Computed values

transition-state theory on ωB97M-V//PBE0-D3(BJ) gives the gas-phase reaction Sb(OEt)3 + H2O → Sb(OH)(OEt)2 + EtOH (remark: not checked against measurements; the barrier from the reactants' complex may be much higher) a log10 of the reaction frequency per molecule (s⁻¹) in 100 Pa of co-reactant at 200 °C of -3.1, a log10 of the reaction frequency per molecule (s⁻¹) in 100 Pa of co-reactant at 300 °C of -2.2 and a log10 of the reaction frequency per molecule (s⁻¹) in 100 Pa of co-reactant at 400 °C of -1.6.

RPBE//rev-vdW-DF2 gives the CH₃NHCH₂C adsorbate on Ni(111) (remark: the same calculation in rev-vdW-DF2 missed its lab check) an E_form (ref. CH₄(g), NH₃(g), H₂(g)) of 4.06 eV.

DFT-LDA gives a bilayer van der Waals heterostructure of WS₂ on MoS₂ with parallel alignment and AbA CaC stacking order (sites lettered from the bottom, anions in capitals, strained to a common lattice, doped by two symmetric gates, carriers at 300 K, atoms held fixed) (remark: not checked against measurements) a layer-resolved carrier fraction (layer 1 from the bottom, n_e = 0.3×10¹³ cm⁻²) of 0.65, a layer-resolved carrier fraction (layer 2 from the bottom, n_e = 0.3×10¹³ cm⁻²) of 0.35, a layer-resolved carrier fraction (layer 1 from the bottom, n_e = 1×10¹³ cm⁻²) of 0.63, a layer-resolved carrier fraction (layer 2 from the bottom, n_e = 1×10¹³ cm⁻²) of 0.37, a layer-resolved carrier fraction (layer 1 from the bottom, n_e = 3×10¹³ cm⁻²) of 0.61 and a layer-resolved carrier fraction (layer 2 from the bottom, n_e = 3×10¹³ cm⁻²) of 0.39.

HISS + one-dimensional multiphonon theory with HSE06 coupling gives Ga on N's site in wurtzite GaN (P63mc) (net spin 0 μB at charge +4 and 1 μB at charge +3) (remark: one charge is never the lowest (negative U); an unsure charge correction; other routes probably dominate; the repulsion is overstated; depends on where the coupling is taken; such values missed their lab check badly, and real capture can be far faster) a hole capture cross section by direct multiphonon emission at 300 K for the defect in charge state +3 of 8.6e-24 cm².

HSE06 ΔSCF on r2SCAN+rVV10 geometries predicts that an O atom (in a molecule with no bond to the surface; bonded to H and C; accepting an H bond from O, donating an H bond to O) of intact adsorbed EtOH on Si(100)-2×1 surface saturated with H–Si–Si–OH dimers, all oriented the same way within a row (coverage 0.85 per nm²) (remark: not checked against measurements) has a core-level O 1s binding-energy shift (relative to O bonded to H and C in gaseous EtOH) of -1.63 eV.

ωB97M-V/SMD//B3LYP-D4 with 12 explicit outer waters and a learned potential's vibrations gives the aqueous conversion of [Ti(C7H5O2)(OH)3(H2O)2] (octahedral, singlet, ligand bound by 1 carboxyl O) to [Ti(C7H5O2)(OH)3(H2O)] (octahedral, singlet, ligand bound by 2 carboxyl O) (balanced by liquid water; ligand, in any protonation state: benzoate) (remark: not checked against measurements; unsure by about 10 kJ/mol) a standard-state Gibbs free energy change (25 °C) of 0.0 kJ/mol.

r2SCAN meta-GGA gives an In atom (bonded to 5 O; 3.13 Å from the defect) at interstitial H (charge -1; as a hydroxyl; nearest metals Ga at 2.3 Å, In at 2.6 Å, Zn at 3.0 Å, Ga at 3.1 Å and In at 3.1 Å) in low-density a-InGaZnO₄ model with ρ = 4.75 g·cm⁻³ (remark: such values missed their lab check, which had only other elements; a learned potential made the glass; metals trap two of the electrons, and in HSE06 such forms are almost never as stable as charge +1) a ¹¹⁵In quadrupolar coupling constant C_Q of 206 MHz and a η (EFG) of 0.75.

r2SCAN on r2SCAN+rVV10 geometries gives intact adsorbed SiCl4 on bare Ir(111) (coverage 0.98 per nm²) (remark: at best metastable, as a reacted form is lower) a WF after adsorption of 5.54 eV.

PBE0-D3(BJ)/SMD//B3LYP-D4 with 12 explicit outer waters predicts that the aqueous half-reaction [RuF2(OH)2(H2O)2] + H⁺ + e⁻ ⇌ [RuF2(OH)(H2O)3] (remark: the method's mean absolute error on like measurements is 0.19 V) has a standard electrode potential vs SHE of 0.79 V.

r2SCAN + one-dimensional multiphonon theory with HSE06 coupling gives Se on O's site in alpha-Al2O3 (R-3c) (net spin 1 μB at charge +3 and 0 μB at charge +2, in a metastable form at charge +3 and +2) (remark: one charge is never the lowest (negative U); one vibration describes it poorly; the repulsion is overstated; depends on where the coupling is taken; such values missed their lab check badly, and real capture can be far faster) a hole capture cross section by direct multiphonon emission at 300 K for the defect in charge state +2 of 3.3e-19 cm².

RPBE//rev-vdW-DF2 predicts that adsorbed BH on the (211) surface of rhodium (1.07 nm² cell) (remark: the surface itself rearranges) has an E_f per adsorbate at 23.4 nm⁻² (average, referenced to BH₃(g) and H₂(g)) of -1.17 eV.

optB88-vdW//rev-vdW-DF2 predicts that Ti2P (P-62m) (remark: not checked against measurements) has a formation free energy at 200 °C with harmonic phonons, referenced to solid Ti and black phosphorus of -1.047 eV per atom, a formation free energy at 300 °C with harmonic phonons, referenced to solid Ti and black phosphorus of -1.042 eV per atom and a formation free energy at 400 °C with harmonic phonons, referenced to solid Ti and black phosphorus of -1.037 eV per atom.

PBE0-D3(BJ)/SMD//B3LYP-D4 gives the cleavage of the Si–Ge bond by HF in water for the Si(GeH₃)(OH)₂-GeH₃ cluster model of SiGe (3 further explicit waters, etchant at 1 mol/L, associative path) (remark: this method missed its lab check; the change with temperature is unreliable; ωB97M-V's barriers for Ge and SiGe are far above those from measured etch rates) a decadic logarithm of the Eyring–Polanyi rate per bond in s⁻¹ at 80 °C with etchant at 1 mol dm⁻³ of 3.2.

r2SCAN+rVV10 predicts that t-phase HfO₂ (P42/nmc) with 3.12% Be (cation-site basis) and 1.56% compensating O vacancies (O-site basis) (stress-free, one quasi-random Hf31BeO63 cell) (remark: the tetragonal cell is distorted, and is tetragonal only on average) has a Bader charge of Be (average) of 1.77 e, a Bader charge of Hf (average) of 2.73 e and a Bader charge of O (average) of -1.37 e.

ωB97M-V//ωB97X-D3(BJ) gives gaseous PH2F (name: fluorophosphine) a proportion of P 3p character in the vertically ionised molecular orbital of 59 %, a proportion of P 3s character in the vertically ionised molecular orbital of 16 %, a proportion of F 2p character in the vertically ionised molecular orbital of 13 %, a proportion of H 1s character in the vertically ionised molecular orbital of 10 % and a r.m.s. radius of the orbital that loses an electron on vertical ionisation of 1.4 Å.

PBE0-D3(BJ) on r2SCAN+rVV10 geometries predicts that one Kr atom in densified amorphous SiO2 (at one cell's bottleneck, in a ring of 9 Si and 9 O atoms, centred 2.16 Å from the nearest atom of the undisturbed glass, closest contact Kr to O 2.62 Å) (remark: not checked against measurements; the glass is a bond-switching model) has a bottleneck energy of the easiest permeation path through the glass, relative to the permeant in vacuum of 3.10 eV and an activation energy for diffusion, from the most stable site to the top of the easiest path through the glass of 2.77 eV.

r2SCAN with HSE06 band edges predicts that S-site P in zinc-blende CdS (F4̄3m) (remark: this method missed its lab check) has a highest stable charge q of 2 e and a q_min (lowest stable charge state) of -1 e.

r2SCAN + spin-orbit coupling predicts that Y₅Ge₄ (Cmce) (r2SCAN structure, axes b < c < a) has a G/A (ballistic) across (111) of 0.249 ×10¹⁵ S/m².

ωB97M-V//ωB97X-D3(BJ) gives gaseous MoF5(NHtBu) (name: (tert-butylamido)pentafluoromolybdenum) an energy change on structural relaxation of the anion after vertical electron attachment of -0.61 eV.

ωB97M-V//ωB97X-D3(BJ) gives the gas-phase dissociative ionization e⁻ + GeCl2(py) → GeCl2 + pyridine⁺ + 2 e⁻ (py: pyridine) (remark: not checked against measurements) a minimum energy thermochemically required for the reaction at 0 K of 10.09 eV.

PBEsol ΔSCF on r2SCAN+rVV10 geometries predicts that a surface Al atom (bonded to 3 N, and to O of the adsorbate; level with the adsorbate-free surface's top heavy atom; Al-N 1.84 to 1.89 Å, Al-adsorbate O 1.83 Å) beside reacted acetic acid (split into C2H3O2 (on Al) and H (on N)) on bare, unpassivated (101̄0) AlN (coverage 1.08 per nm²) (remark: its lab check passed, but had no case like this; its calibration, in a metal, may not carry over; other products may be lower) has an Al 2p3/2 core ionization energy (relative to the vacuum level of the surface with no adsorbate, calibrated using one experimental peak) of 78.50 eV.

ωB97X-D3(BJ) predicts that gaseous CoCp2⁺ (singlet, cation of: bis(cyclopentadienyl)cobalt) has a central atom–ligand distance d(Co–C) of 2.031 Å and a θ(Cp-Co-Cp) of 180 deg.

RPBE//rev-vdW-DF2 predicts that decomposition of adsorbed RuCl₂(CO)₃ to adsorbed RuCl₂(CO)₂ and adsorbed CO on the Ru(0001) surface (remark: it probably has a faster way to split; further bonds break past the saddle) has an activation energy from the adsorbed reactant of 0.19 eV and a transition-state level on the energy profile, with the gas-phase reactant as zero of -2.50 eV.

ωB97M-V//ωB97X-D3(BJ) predicts that gaseous Mg(OH)2 (name: dihydroxomagnesium) has a Mg 3s contribution to the orbital occupied by the extra electron at the optimized anion geometry of 53 %, an O 2p contribution to the orbital occupied by the extra electron at the optimized anion geometry of 7 %, a fraction of the excess-electron orbital not spanned by the occupied free-atom shells at the anion equilibrium geometry of 36 % and a r_rms (added-electron orbital, anion at its optimized geometry) of 2.9 Å.

r2SCAN meta-GGA gives a Ga atom (bonded to 4 O; 3.46 Å from the defect) at interstitial H (charge -1; as H on metal; nearest metals In at 1.8 Å, In at 2.1 Å, Zn at 2.6 Å, Ga at 3.1 Å and In at 3.2 Å) in amorphous multicomponent oxide with In, Ga and Zn cations in a mole ratio of 3:1:2 (remark: not checked against measurements; a learned potential made the glass; usually not the lowest form at this charge; without the cell's charged background, about 0.2 eV higher per unit of positive charge; with the core hole its sign may differ) an initial-state chemical shift of the Ga 1s binding energy from its mean in the defect-free film of -0.17 eV and a Ga 1s BE shift (initial state only, same atom, defective minus pristine) of 0.03 eV.

HSE06 + Boltzmann transport with a constant mean free path predicts that B19 MoIr (Pmma) (r2SCAN structure, axes b < a < c) (remark: the same calculation in r2SCAN missed its lab check) has an ordinary Hall coefficient R_0 at 295 K in a weak field parallel to a (negative for electron-like carriers) of 1.92 ×10⁻¹⁰ m³/C, a normal Hall coefficient at 295 K (low field along b, negative for n-type conduction) of 1.54 ×10⁻¹⁰ m³/C, a low-field ordinary Hall coefficient R_H at 295 K for B ∥ c of 0.715 ×10⁻¹⁰ m³/C and an orientation-averaged normal Hall coefficient at 295 K (low field, negative for n-type conduction) of 1.39 ×10⁻¹⁰ m³/C.

LAK on r2SCAN geometries predicts that an O atom (bonded to 3 In; 3.14 Å from the defect) at interstitial H (charge +1; as a hydroxyl; nearest metals In at 2.6 Å, Zn at 2.6 Å, In at 2.7 Å, In at 3.1 Å and In at 3.2 Å) in a-In-Zn-O (cation ratio In:Zn = 2:1) (remark: such values missed their lab check; a learned potential made the glass; includes a lasting rearrangement of the glass) has an electric quadrupole coupling constant C_Q of the O-17 nucleus of -4.16 MHz.

ωB97M-V//r2SCAN+rVV10 gives the reaction LaH* + 2 F* → La vacancy + LaHF2(g) at a top La atom (originally bonded to 9 F) on (0001)-oriented LaF₃ surface (1.33 nm² cell) (remark: not checked against measurements) an energy change on desorption of the etch product of 6.65 eV.

transition-state theory on HSE06-D3(BJ)//r2SCAN+rVV10 gives the reaction [C5HF6O2]* + Ru(EtCp)2 → EtCp* + [C5HF6O2]Ru(EtCp) (Ru(EtCp)2 = bis(ethylcyclopentadienyl)ruthenium) at a full inhibitor layer of hexafluoroacetylacetone (enol) (bound by Hhfac + NH2* → C5HO2F6* + NH3; 1.7 per nm²), less one molecule per cell, on amorphous Si3N4 with 4.3 NH2 and 4.3 NH per nm² (1.16 nm² cell, gas at 10 Pa) (remark: not checked against measurements; from a constrained structure, not a true saddle; its edge-sharing tetrahedra may be unusually reactive; one patch of a glass that a learned potential made; the final products' energy is unknown; the slab has a lower form; with estimated vibrations) a log10 of the site-normalised net rate (s⁻¹) at 150 °C, parallel reactions not considered of -60.7, a log10 of the site-normalised net rate (s⁻¹) at 250 °C, parallel reactions not considered of -49.3 and a log10 of the site-normalised net rate (s⁻¹) at 350 °C, parallel reactions not considered of -41.6.

r2SCAN meta-GGA gives 1/2[11̄0](111) slip in Ge (Fd3̄m) (in the shuffle set, under 2% tensile biaxial strain in the plane) (remark: not checked against measurements) a γ_us (normal and lateral relaxation) of 1470 mJ/m² and a fractional slip displacement at the energy maximum, with lateral as well as normal relaxation of 0.5.

r2SCAN meta-GGA gives Mg at an interstitial site in β-Ga₂O₃ (in the lowest form on its migration path) (remark: a rival form or path lies close; not checked against measurements) an algebraically smallest eigenvalue of P_ij, the elastic dipole tensor, in the +2 charge state with E_F at the valence-band edge (positive if the crystal expands) of 12.5 eV, an intermediate principal value of the force dipole tensor (elastic dipole, positive for dilation of the crystal) in the +2 charge state, E_F at the valence band top of 19.4 eV and a largest principal elastic dipole component, q = +2, Fermi level referenced to and set at the VBM (positive sign for lattice dilation) of 20.6 eV.

r2SCAN+rVV10//rev-vdW-DF2 predicts that the elementary step CHCHCHCHCH* + O* → CHCHCHCCH* + OH* on Cu(111) (remark: the same calculation in rev-vdW-DF2 missed its lab check) has a reaction barrier referenced to the separately adsorbed reactants of 1.45 eV.